β-SiC, substitutional indium on the silicon site, q = -1, n_def = 1 × 10²⁰ cm⁻³, no scattering by free carriers by r²SCAN + T-matrix and Boltzmann transport (remark: this method missed its lab check on dopants that give free carriers; the defect's scattering is probably a little low) => average phonon-defect scattering rate at 2 THz 1.1 ns⁻¹, average phonon-defect scattering rate at 3 THz 13 ns⁻¹, average phonon-defect scattering rate at 4 THz 290 ns⁻¹, average phonon-defect scattering rate at 6 THz 110 ns⁻¹, average phonon-defect scattering rate at 8 THz 66 ns⁻¹, average phonon-defect scattering rate at 12 THz 69 ns⁻¹
zinc indium gallium oxide (ZnInGaO4) (R3m, No. 160), substitutional scandium on the indium site, ordered cell, neutral defect density 1e20 cm⁻³ by PBEsol (partly with r²SCAN force constants) + T-matrix and Boltzmann transport (remark: the same calculation in r2SCAN missed its lab check; the real, disordered material conducts heat much less well) => average phonon-defect scattering rate at 0.5 THz 0.0064 ns⁻¹, average phonon-defect scattering rate at 1 THz 0.10 ns⁻¹, average phonon-defect scattering rate at 1.5 THz 0.58 ns⁻¹, average phonon-defect scattering rate at 2 THz 1.4 ns⁻¹, average phonon-defect scattering rate at 3 THz 17 ns⁻¹, average phonon-defect scattering rate at 4 THz 17 ns⁻¹